Simulation summary

formula, case, method, remark, polar displacement of the cations relative to the anions in the film's middle (in-plane magnitude) [Å], polar displacement of the cations relative to the anions in the film's middle (out-of-plane magnitude) [Å]
unsupported (100) nanosheet comprising 6 cationic layers of antipolar Pbca-Hf0.5Zr0.5O2, "Miller indices referred to a 10.0 × 5.2 × 5.1 Å cell, alternating Hf and Zr planes, 1 O replaced by NH per 27 Å² cell on each surface", r2SCAN+rVV10, not checked against measurements, 0.070, 0.000